Calculated properties

MS2 gives AlInSb$_{2}$ (aluminum indium antimonide) in #115 (remark: doubtful: it includes the strain energy of another functional's geometry) a formation energy referenced to the F-43m phases of AlSb and InSb of 8.581 meV per atom.

DFT (LDA) gives YAg$_{2}$Sn intermetallic in #225 (remark: without LO-TO splitting) a highest optical phonon frequency at Γ of 161 cm^-1.